Calculated properties

Crystal  Symmetry  Case  Method  Remark  Result
a-InZnO (In:Zn = 1:3)  -  Zn atom (neighbours O at 1.92, 1.94 and 1.96 Å; H at 1.63 Å; nearest metal Zn at 2.85 Å; 1.63 Å from the defect) at interstitial H (charge 0; as H on metal; nearest metals Zn at 1.6 Å, Zn at 1.7 Å, Zn at 2.8 Å, In at 2.9 Å and Zn at 3.4 Å)  DFT (r2SCAN)  a learned potential made the glass; the structure isn't a minimum in HSE06; this form is never the stable one in HSE06  s-projected atomic spin population (PAW sphere) -0.014 electrons; p spin population ρp inside the atom's PAW sphere -0.010 electrons; net spin of d character in the atom's projector augmented-wave sphere 0.109 electrons
Mo(110) surface with a 1/2 ML (2×1) oxygen overlayer in threefold sites  -  O atom (in OH; bonded to H, and to 3 Mo of the surface; one of 2 alike) of reacted H2O2 (split into 2 × OH (on Mo)), at a coverage of 0.89/nm²  PBEsol ΔSCF on r2SCAN+rVV10 geometries  other products may be lower  O 1s core-level binding energy relative to EF (calibrated against one experimental peak) 532.25 eV
amorphous Al2O3 with 7.2 OH/nm²  -  reaction O-H* + MoO2Cl2 → O-MoO2Cl* + HCl at a full inhibitor layer of pivalic acid (bound by tBuCOOH + OH* → C5H9O2* + H2O; 3.6 per nm²), 1.11 nm² surface unit cell  rev-vdW-DF2//r2SCAN+rVV10  not checked against measurements; one patch of a glass that a learned potential made; other bonds change too; the slab has a lower form  ΔE_rxn (separated reactants → separated products) 2.31 eV
a 3-atom Rh cluster on monolayer MoTe2  -  lowest form found, unreacted with the surface  rev-vdW-DF2  the same calculation in r2SCAN+rVV10 missed its lab check; an atom lies within the surface; rests on an intact structure that is metastable against reacting with the surface  adatom detachment energy (one atom, final state an isolated adatom) -0.31 eV
fluorinated anatase TiO2(001), with 4.7 terminal F per nm²  -  etch step *TiF + *O + HF(g) + H2O(g) → *TiF-F + *O-H + H2O(g) (HF splitting its H-F bond over TiF and O, with H2O as the proton's relay), surface unit cell of 1.28 nm²  r2SCAN+rVV10  the saddle covers only a later part of the step  Bader charge of the reacting Ti atom in the activated complex 2.43 e; Bader charge of the reacting F atom in the activated complex -0.69 e
T-phase (P4mm) BaTiO3 (001) layer between two grounded Cr (001) contacts  -  thickness 17 cation planes, terminated by TiO2, body-centered cubic chromium strained to match the ferroelectric, abrupt junctions, single-domain state  LDA on r2SCAN+rVV10 geometries  the same calculation in HSE06 missed its lab check; sensitive to spin; carriers spilled into the film in r2SCAN+rVV10, so barriers and fields reflect a pinned band edge, not the interface  electron barrier height for polarization directed away from the interface 0.41 eV; Φn (P pointing toward the interface) -0.16 eV; depth of the valence-band maximum below the electrode Fermi level (P away from the interface) 1.35 eV; hole Schottky barrier height with polarization pointing toward the interface 1.92 eV
β-Si3N4(0001) with 6.0 NH2 and 6.0 NH per nm²  -  etch step (*N)2(*NH)Si(OH) + HCOOH(g) → (*N)(*NH)Si(OCHO)(OH) + *NH (HCOOH breaking the Si-N back bond (to *N)), 1.50 nm² cell  HSE06-D3(BJ)//r2SCAN+rVV10 with a CCSD(T) cluster correction  r2SCAN+rVV10 missed its lab check on barriers; a higher saddle may lie on the way  E_act (adsorbed reactants → TS) 1.99 eV; E(TS) − E(separated reactants) 1.31 eV; reverse energy barrier ΔE‡ relative to an intermediate 0.19 eV; ΔE‡_overall (maximum of Ej − Ei with state j after state i) 1.99 eV
TiSi2  Fddd  Al migration by the vacancy mechanism, on Si's site, paired with a vacancy of Si, axes a < b < c  RPBE on r2SCAN geometries  the same calculation in r2SCAN missed its lab check  activation energy of diffusion at a fixed vacancy concentration 0.65 eV
amorphous 3:1:2 indium-gallium-zinc oxide  -  In atom (bonded to 5 O at 2.07 to 2.16 Å), defect-free, melt-quenched sample 3  LAK on r2SCAN geometries  such values missed their lab check, which had only other elements; a learned potential made the glass  quadrupole coupling constant C_Q of ¹¹⁵In 164 MHz
Os  P63/mmc  -  DFT (r2SCAN)  -  bulk modulus from uniform scaling of the cell at fixed fractional coordinates 436 GPa
an isolated pair of neutral Sc and Ru atoms  -  lowest electronic state found  scalar-relativistic r2SCAN  -  E(next) − E(lowest) for the electron configurations found at R = 0.3 Å 0.41 eV; E(next) − E(lowest) for the electron configurations found at R = 0.35 Å 0.01 eV; E(next) − E(lowest) for the electron configurations found at R = 0.45 Å 0.93 eV; E(next) − E(lowest) for the electron configurations found at R = 0.5 Å 0.69 eV; E(next) − E(lowest) for the electron configurations found at R = 0.6 Å 0.59 eV; E(next) − E(lowest) for the electron configurations found at R = 1.8 Å 0.21 eV
gaseous MoMeF3⁺  -  doublet, cation of: trifluoro(methyl)molybdenum  ωB97X-D3(BJ)  -  largest angle subtended at Mo by two F atoms 123 deg